{"formula": "GaF3(01-12) (6-fold coordinated site)", "case": "reaction Ga* + F* + C2H6(g) → Ga(C2H5)* + HF(g) at a top Ga atom (originally bonded to 6 F), simulation cell with a 2.01 nm² cross-section parallel to the surface", "xc": "RPBE//r²SCAN+rVV10", "remark": "not checked against measurements; a state may be metastable", "reaction energy of the ligand's uptake [eV]": 0.98}
{"formula": "alpha-AlF3(11-20)", "case": "reaction Al(Me2amd)2* + F* + H(Me2amd)(g) → Al(Me2amd)3* + HF(g) (Me2amd = N,N'-dimethylacetamidinate) at a top Al atom (originally bonded to 5 F), simulation cell with a 1.39 nm² cross-section parallel to the surface", "xc": "RPBE//r²SCAN+rVV10", "remark": "not checked against measurements; a state may be metastable", "reaction energy of the ligand's uptake [eV]": 3.19}
{"formula": "amorphous ZrF4", "case": "reaction Zr(py)* + pyridine(g) → Zr(py)2* (py = pyridine) at a top Zr atom (originally bonded to 6 F), simulation cell with a 1.39 nm² cross-section parallel to the surface", "xc": "ωB97M-V//r²SCAN+rVV10", "remark": "not checked against measurements; one site of one small amorphous model", "reaction energy of the ligand's uptake [eV]": -1.56}
{"formula": "fluorinated m-HfO2(-111) with 18.3 F/nm²", "case": "reaction Hf(acac)2* + F* + Sn(acac)2(g) → Hf(acac)3* + SnF(acac)(g) at a top Hf atom (originally bonded to 6 F; already out on the surface, 6.3 Å from its lattice site), on a reconstructed surface, cell area 1.31 nm²", "xc": "RPBE//r²SCAN+rVV10", "remark": "not checked against measurements; crowded by its periodic images; the surface has many rebuilt forms, and lower ones may exist; the surface is metastable, as it has a lower form", "reaction energy of the ligand's uptake [eV]": 0.42}
{"formula": "ScF3(100) (6-fold coordinated site)", "case": "reaction Sc(OCH3)2* + F* + CH3OH(g) → Sc(OCH3)3* + HF(g) at a top Sc atom (originally bonded to 6 F), simulation cell with a 1.62 nm² cross-section parallel to the surface", "xc": "RPBE//r²SCAN+rVV10", "remark": "not checked against measurements", "reaction energy of the ligand's uptake [eV]": 0.89}
{"formula": "β-phase ZrF4(-111)", "case": "reaction Zr(C2H5)2* + F* + C2H6(g) → Zr(C2H5)3* + HF(g) at a top Zr atom (originally bonded to 6 F), simulation cell with a 1.80 nm² cross-section parallel to the surface", "xc": "ωB97M-V//r²SCAN+rVV10", "remark": "not checked against measurements", "reaction energy of the ligand's uptake [eV]": 3.29}
{"formula": "bare bixbyite In2O3(111)", "case": "reaction InCl3(PMe3)* + PMe3(g) → InCl3(PMe3)2* at a top In atom (originally bonded to 5 O), 1.78 nm² cell", "xc": "RPBE//r²SCAN+rVV10", "remark": "not checked against measurements; a state may be metastable", "reaction energy of the ligand's uptake [eV]": 0.42}
{"formula": "SnF4(001) facet", "case": "reaction Sn* + F* + CH3COOH(g) → Sn(CH3COO)* + HF(g) at a top Sn atom (originally bonded to 6 F), simulation cell with a 1.65 nm² cross-section parallel to the surface", "xc": "RPBE//r²SCAN+rVV10", "remark": "not checked against measurements", "reaction energy of the ligand's uptake [eV]": 0.09}
{"formula": "fluorinated anatase TiO2(101), with 10.3 F per nm²", "case": "reaction Ti(NMe2)2* + F* + HNMe2(g) → Ti(NMe2)3* + HF(g) at a top Ti atom (originally bonded to 4 O and 2 F), 1.16 nm² cell", "xc": "rev-vdW-DF2//r²SCAN+rVV10", "remark": "not checked against measurements; a state may be metastable", "reaction energy of the ligand's uptake [eV]": 1.64}
{"formula": "GaN(0001) with three F for every four top Ga atoms", "case": "reaction Ga* + F* + Zn(C2H5)2(g) → Ga(C2H5)* + ZnF(C2H5)(g) at a top Ga atom (originally bonded to 3 N and 3 F), simulation cell with a 1.40 nm² cross-section parallel to the surface", "xc": "HSE06-D3(BJ)//r²SCAN+rVV10", "remark": "not checked against measurements; the polar slab has an unscreened field", "reaction energy of the ligand's uptake [eV]": -0.55}
{"formula": "clean CoO(100) surface", "case": "reaction CoCl2* + pyridine(g) → CoCl2(py)* (py = pyridine) at a top Co atom (originally bonded to 5 O), simulation cell with a 1.42 nm² cross-section parallel to the surface", "xc": "rev-vdW-DF2//r²SCAN+rVV10", "remark": "not checked against measurements; its electronic state is in doubt", "reaction energy of the ligand's uptake [eV]": -1.20}
{"formula": "fluorinated alpha-Al2O3(0001), 10.2 F/nm²", "case": "reaction Al* + en(g) → Al(en)* (en = ethylenediamine) at a top Al atom (originally bonded to 3 F and 3 O), on a reconstructed surface, cell area 1.37 nm²", "xc": "HSE06-D3(BJ)//r²SCAN+rVV10", "remark": "not checked against measurements; a state may be metastable; the surface has many rebuilt forms, and lower ones may exist", "reaction energy of the ligand's uptake [eV]": -3.36}
{"formula": "LaF3(0001) facet", "case": "reaction La(dmae)* + F* + Hdmae(g) → La(dmae)2* + HF(g) (dmae = 2-dimethylaminoethoxide) at a top La atom (originally bonded to 9 F), simulation cell with a 1.33 nm² cross-section parallel to the surface", "xc": "rev-vdW-DF2//r²SCAN+rVV10", "remark": "not checked against measurements; a state may be metastable; crowded by its periodic images", "reaction energy of the ligand's uptake [eV]": 0.04}
{"formula": "Cl-terminated m-HfO2(-111) (9.2 Cl nm⁻²)", "case": "reaction Hf(NH2)3* + Cl* + NH3(g) → Hf(NH2)4* + HCl(g) at a top Hf atom (originally bonded to 4 O and 3 Cl), simulation cell with a 1.31 nm² cross-section parallel to the surface", "xc": "ωB97M-V//r²SCAN+rVV10", "remark": "not checked against measurements; includes the strain of a crowded layer; may include a rearrangement of the surface", "reaction energy of the ligand's uptake [eV]": 0.56}
{"formula": "β-Si3N4(0001) (θ_F = 6.0 nm⁻², θ_NH = 6.0 nm⁻²)", "case": "reaction Si* + F* + Hdmae(g) → Si(dmae)* + HF(g) (dmae = 2-dimethylaminoethoxide) at a top Si atom (originally bonded to 3 N and 1 F), simulation cell with a 1.50 nm² cross-section parallel to the surface", "xc": "rev-vdW-DF2//r²SCAN+rVV10", "remark": "not checked against measurements", "reaction energy of the ligand's uptake [eV]": 0.10}
{"formula": "fluorinated (111) facet of bixbyite Y2O3 carrying 3.1 F per square nanometre", "case": "reaction Y(OCH3)2* + F* + Si(CH3)3(OCH3)(g) → Y(OCH3)3* + SiF(CH3)3(g) at a top Y atom (originally bonded to 3 O and 3 F), simulation cell with a 1.94 nm² cross-section parallel to the surface", "xc": "ωB97M-V//r²SCAN+rVV10", "remark": "not checked against measurements", "reaction energy of the ligand's uptake [eV]": 0.01}
{"formula": "ZnF2(101)", "case": "reaction ZnCl* + F* + HCl(g) → ZnCl2* + HF(g) at a top Zn atom (originally bonded to 5 F), 1.32 nm² cell", "xc": "r²SCAN+rVV10", "remark": "not checked against measurements; a state may be metastable", "reaction energy of the ligand's uptake [eV]": -0.27}
{"formula": "LaCl3(10-10) facet", "case": "reaction La* + dmpe(g) → La(dmpe)* (dmpe = 1,2-bis(dimethylphosphino)ethane) at a top La atom (originally bonded to 8 Cl), simulation cell with a 1.96 nm² cross-section parallel to the surface", "xc": "RPBE//r²SCAN+rVV10", "remark": "not checked against measurements", "reaction energy of the ligand's uptake [eV]": -0.44}